Simulation summary

Calculations on a (110)-oriented film of Mg4AgIn5 (about 9 Å thick) with HISS yield a work function Φ of 4.1 eV.
Calculations on Ga4AlSb5 (I-4m2, #119) with HSE06 yield a computed widest gap in the density of states around EF of 0.957 eV and a computed ε(lowest unoccupied) − ε(highest occupied) of 0.957 eV. In the lab, Al0.2Ga0.8Sb (alloy, F-43m) shows a band gap of 0.94 eV (300 K, cast ingot, p-type 8.6e17 to 2.8e18 cm-3, optical).
Calculations on Ca2Cu3InGa4 (P-4m2, #115) with r²SCAN yield a density of electronic states g(E) within roughly 0.4 eV on either side of the Fermi level of 0.364 states/eV per atom.
Calculations on the (100) surface plane of SrCa2Zn2 (Cmmm, #65) (6.6 Å film) with rev-vdW-DF2 (remark: doubtful) yield a density of electronic states g(E) within roughly 0.2 eV on either side of the Fermi level of 0.856 states/eV per atom.
Calculations on Rb2TaCl6 (Fm-3m, #225) with PBEsol yield an E_f of -1.7 eV per atom. In the lab, Rb2TaCl6 (phase not stated) shows a formation enthalpy of -1669 kJ/mol, or -1.922 eV/atom (single crystal, 298 K).
Calculations on Mg2Cd2S3Se (Amm2, #38) with PBEsol yield a volume of 24 Å^3/atom.
Calculations on a neutral carbon interstitial (C_{i}) in NbWAl6 (C2/m, #12) (24-atom cell) with rSCAN yield a density of electronic states g(E) within roughly 0.4 eV on either side of the Fermi level of 0.344 states/eV per atom.
Calculations on TiZr2TaSe8 (C2/m, #12) with HSE12 yield a density of electronic states g(E) within roughly 0.4 eV on either side of the Fermi level of 0.251 states/eV per atom.
With r²SCAN, we obtain for the (10-10) surface plane of URuGa (P-62m, #189) (5.8 Å film) a work function Φ of 3.1 eV.
Calculations on Ni2Nb4S8TeSe3 (P1, #1) with r²SCAN (remark: doubtful: it includes the strain energy of another functional's geometry) yield a ΔH_mix relative to NiNb2S4Se2 (C2/m) and NiNb2S4Te2 (C2/m) of -0.104 meV atom⁻¹.
With HSE06, we obtain for nitrogen-site phosphorus (P_{N}) (site 3 of 7) in ScGa3Al3N7 (Cm, #8) (1 in 21) a substitution energy of 2.9 eV.
Calculations on the (110) surface plane of Mg2NiAg (P4/mmm, #123) (15.2 Å film) with LDA yield a density of electronic states g(E) within roughly 0.2 eV on either side of the Fermi level of 0.493 states/eV per atom.
Calculations on HfZrAu2Ge4 (P4mm, #99) with HSE06 yield a density of electronic states g(E) within roughly 0.4 eV on either side of the Fermi level of 0.348 states/eV per atom.
Calculations on Nb2PdPtGe2 (Pmc2_1, #26) with LDA (remark: doubtful: it includes the strain energy of another functional's geometry) yield a ΔH_mix relative to NbPtGe (Pnma) and NbPdGe (Pnma) of -5.855 meV atom⁻¹.
Calculations on the (11-20) surface plane of Pb4SSe2Te (R3m, #160) (8.7 Å film) with r²SCAN yield an ionization energy of 4.8 eV.
With r²SCAN, we obtain for SrBiO3 (R-3) an E_f of -2.0 eV per atom.
With PET-OMat-S (machine-learned potential), we obtain for NiCu2Sn4 (R-3m, #166) an E_f of -0.1 eV per atom.
Calculations on Zr4NbAu3 (P4/mmm, #123) with LDA yield a density of electronic states g(E) within roughly 0.4 eV on either side of the Fermi level of 1.098 states/eV per atom.
With OFR2, we obtain for La3Pd2Sn4 (C2/m) (remark: doubtful: it includes the strain energy of another functional's geometry) an E_f of -0.9 eV per atom.
Calculations on a neutral Ge interstitial in La6Ge2AsTe3 (P-1) (36-atom cell, from the pure elements) with PBEsol yield a defect formation enthalpy ΔHf of 1.3 eV.
Calculations on GaAlSe3 (C2/m, #12) with PBEsol+D3(BJ) (remark: doubtful: it includes the strain energy of another functional's geometry) yield an E_f of -0.6 eV per atom.
Calculations on CsBaIrH6 (F-43m, #216) with PBEsol (remark: doubtful) yield an effective mass of electrons of 1.23 m_0.
Calculations on selenium-site phosphorus (P_{Se}) (site 3 of 3) in Cd4Se3Te (Pm, #6) (1 in 12) with r2SCAN+D3(BJ)-ATM (remark: doubtful: it includes the strain energy of another functional's geometry) yield a substitution energy of 2.2 eV.
With r²SCAN, we obtain for titanium-site tungsten (W_{Ti}) (14-fold site) in Ti3NbMn4 (Pmmm, #47) (1 in 12) a density of electronic states g(E) within roughly 0.4 eV on either side of the Fermi level of 0.914 states/eV per atom.